At the the study of a defect (r²SCAN, along one configuration coordinate) level, Y-site Sr (SrY) in M'-YTaO4 [P2/c] shows a full width at half maximum of the defect emission at 300 K of 0.74 eV and a defect Huang-Rhys factor S of 21.6.
According to r2SCAN, sigma-Ta11Pt4 has a ρ of 17.90 g cm⁻³, an energy above the convex hull of competing phases of 1 meV per atom, a cohesive energy of 7.77 eV atom⁻¹ and a D(E_F) of 0.72 per eV per atom.
At the HSE06 level, Al72O71N24Se [Cm] shows a computed fundamental gap including spin–orbit effects of 4.42 eV.
According to DD-r²SCANH with spin-orbit coupling, defect chalcopyrite CdGa2Te4 has a DD-r²SCANH direct–fundamental gap difference E_g,dir − E_g of 0.04 eV.
According to r2SCAN, Ga7Ti32N24S [P-6m2] (no spin) has a volume of 11.1 Å3/atom.
According to r²SCAN+rVV10, the chalcopyrite BeSnAs2 (116) surface has a surface energy σ of 1.04 J m⁻².
At the the study of adsorption in HSE06+D4 (starting from r²SCAN's structures) level, the wurtzite InP (11-20) surface shows a H adsorption energy (HSE06+D4) of 0.44 eV.
At the RPA, on RPBE's structures level, the (011) surface of YPd2Cu2Ag [Imm2] shows an OH adsorption energy (RPA) of -0.74 eV, an adsorption energy ΔE_ads of O at the random-phase approximation (RPA) level of 0.20 eV and a RPA adsorption energy of O relative to that of OH of 0.94 eV.